{"compound": "MoCo", "space_group": "P4/mmm", "method": "PBEsol+DMFT", "maximum long-time d-shell magnetic moment in the paramagnetic phase [Bohr magnetons]": 0.172, "highest instantaneous on-site magnetic moment of the d electrons [Bohr magnetons]": 1.751, "effective mass enhancement": 1.348}
{"compound": "Zn4STe3", "space_group": "R3m", "method": "PBE0", "calculated smallest valence-to-conduction band gap at the same k-point [eV]": 2.033}
{"compound": "MgLu2Zn", "space_group": "P4/mmm", "method": "HSE06", "compression modulus [GPa]": 52}
{"compound": "AgInTeSe", "space_group": "P1", "method": "GGA-PBEsol", "crystal density [g/cm3]": 7.452, "average nearest-neighbour interatomic distance [Å]": 2.774, "cell parameter a [Å]": 7.051, "lattice parameter b [Å]": 7.061, "unit cell dimension c [Å]": 7.078, "mean Se–neighbor distance (6 nearest neighbors) [Å]": 2.831}
{"compound": "TiMoSi", "space_group": "P-62m", "method": "PET-OMat-S (machine-learned potential)", "elastic stiffness constant C44 [GPa]": 90.17, "ν_VRH": 0.304, "longitudinal wave velocity of the polycrystalline aggregate [km/s]": 6.863, "polycrystalline shear wave velocity [km/s]": 3.645, "Debye temperature from elastic wave velocities [K]": 490.0}
{"compound": "chalcopyrite CuInSe2", "space_group": "I-42d", "system": "+1.6% biaxial strain in the (110) plane", "method": "GGA-PBEsol", "frequency of the lowest Γ-point optical mode (negative values denote imaginary frequencies) [cm⁻¹]": 58.35}
{"compound": "CdZn3Te4", "space_group": "Pmm2", "method": "r²SCAN+D3(BJ)", "remark": "doubtful: it includes the strain energy of another functional's geometry", "E_form [eV atom⁻¹]": -0.52}
{"compound": "Mn3ZnS2Te2", "space_group": "Pm", "system": "+2.4% shear strain between [001] and [010]", "method": "r²SCAN", "remark": "doubtful: the differences between the cells may be largely numerical noise or rounding", "highest Γ-point phonon frequency of the simulation cell [cm⁻¹]": 314.3}
{"compound": "YB", "space_group": "Cmcm", "method": "HSE03", "calculated band gap [eV]": 0.00}
{"compound": "Ga2Al3P4As", "space_group": "Imm2", "method": "GFN1-xTB (tight binding)", "remark": "without LO-TO splitting", "highest-frequency Γ mode without LO–TO splitting [cm⁻¹]": 411}
{"compound": "Rb2TeBr5Cl", "space_group": "I4", "method": "r²SCAN+D3(BJ)-ATM", "effective mass of electrons [m₀]": 0.49}
{"compound": "CsNaSe", "space_group": "P4/nmm", "system": "lattice fixed to that of RbNaSe", "method": "HSE06", "calculated smallest valence-to-conduction band gap at the same k-point [eV]": 3.490}
{"compound": "Sc2InGaN4", "space_group": "P4mm", "method": "PET-OMAD-S+D3(BJ) (machine-learned potential)", "E_form [eV atom⁻¹]": -1.12}
{"compound": "Hg2STe", "space_group": "P3m1", "method": "GGA-PBEsol", "frequency of the lowest Γ-point optical mode (negative values denote imaginary frequencies) [cm⁻¹]": 15.76}
{"compound": "MgGe3O4", "space_group": "I4mm", "method": "rVV10", "remark": "doubtful: the cell is unstable against strain in DFT", "elastic stiffness constant C11 [GPa]": 196.8, "elastic stiffness constant C12 [GPa]": -16.09, "elastic stiffness constant C13 [GPa]": 14.83, "elastic stiffness constant C33 [GPa]": 30.63, "elastic stiffness constant C44 [GPa]": 0.71}
{"compound": "Ba2CdGa2O6", "space_group": "C2/m", "method": "HSE06", "remark": "doubtful", "hole effective mass m_h* harmonically averaged over directions [m₀]": 1.261}